Compound & Space group & Method & Result & observed \\
\hline
iron cobalt germanide FeCo6Ge3 & P21/m, #11 & r²SCAN & average QTAIM charge of Fe 0.39 e; average QTAIM charge of Co -0.07 e; average QTAIM charge of Ge 0.02 e & - \\
HfCu5Au6 intermetallic & Immm, #71 & r²SCAN & interband ε_2 at 3 eV 12; interband ε_2 at 5 eV 5.4 & - \\
KAsS3 & P21, #4 & r²SCAN+rVV10 shifted to the HSE06 gap & n(0) 2.34; optical permittivity ε_opt 5.46; index of refraction at 589 nm 2.53; optical birefringence (λ → ∞) 0.290; Δn at 589 nm 0.410; photon energy at which the direct absorption coefficient reaches 1 μm⁻¹ 2.75 eV & - \\
cesium zinc thallium antimonide CsZn2TlSb2 & P-3m1, #164 & HSE06 & calculated min. direct gap 1.04 eV; calculated band gap including spin-orbit coupling 0.54 eV; calculated min. direct gap (incl. SOC) 0.91 eV & - \\
NaCuPS4 & I4/mcm, #140 & HSE06 & calculated min. direct gap 1.66 eV & - \\
CaYAl6 intermetallic & Pmm2, #25 & r²SCAN & N(E_F) 0.40 per eV per atom & - \\
IrCu4Zn5 intermetallic & P4/mmm, #123 & r²SCAN & average Bader volume per Ir atom 17.9 Å³; average Bader volume per Cu atom 12.6 Å³; average Bader volume per Zn atom 11.7 Å³ & - \\
Hf3Fe2Rh intermetallic & P4/mmm, #123 & r²SCAN & worst-axis resistivity scaling figure of merit ρ_0 × λ 14.5 ×10⁻¹⁶ Ω m²; transport spin polarization 56 % & - \\
FrGeAt3 & R3m, #160 & r²SCAN+rVV10 & energy above hull (E_hull) 0.0 meV atom⁻¹; ρ_calc 6.74 g/cc; formation enthalpy with spin-orbit coupling -0.648 eV/atom & - \\
La4Zn3Sn intermetallic & R-3m, #166 & r²SCAN & ratio of absorption cross-section to particle volume for a small sphere suspended in water at wavelengths of 400 to 700 nm 18 μm²/μm³; ratio of absorption cross-section to particle volume for a small sphere suspended in water at wavelengths of 700 to 1350 nm 4.8 μm²/μm³ & - \\
FeIr2Zn intermetallic & C2/m, #12 & r²SCAN & Fe magnetic moment 3.22 μB; Ir magnetic moment 0.34 μB & - \\
hafnium indium carbide Hf2InC & R-3m, #166 & r²SCAN & shear elastic modulus 93.9 GPa; modulus of elasticity 229 GPa; Poisson's ratio ν 0.22; ρ_calc 11.4 g/cc; incompressibility K 136 GPa; universal anisotropic index 0.46 & Hf2InC (P63/mmc): density 11.57 g/cm³ (theoretical density from lattice parameters) \\